compound	system	functional	remark	energy relative to the bulk monoclinic (P21/c) phase and free H2O at 0 K [meV per cation]
slab model of the tetragonal Hf0.5Zr0.5O2 (101) surface (P42/nmc, free-standing, 5 cation layers)	5 H2O adsorbed on each side of the slab per 45 Å² cell, Hf and Zr on alternating planes, indexed to a 3.6 × 3.6 × 5.2 Å bulk cell	LDA on r²SCAN+rVV10 geometries	not checked against measurements; it may have no barrier to the lower form; only metastable	-209.4